Crystal & Theory & Remark & log10 of the rate constant of the forward reaction in s⁻¹ at 200 °C & log10 of the rate constant of the forward reaction in s⁻¹ at 300 °C & log10 of the rate constant of the forward reaction in s⁻¹ at 400 °C & log10 of the reverse rate constant in s⁻¹ at 300 °C, per site at unit coverages \\
\hline
Ru(C₂H₅)(a) → Ru(a) + C₂H₅(a) on the (0001) face of ruthenium & harmonic transition-state theory on optB88-vdW//rev-vdW-DF2 & the same calculation in rev-vdW-DF2 missed its lab check on barriers & 6.7 & 7.6 & 8.3 & 9.3 \\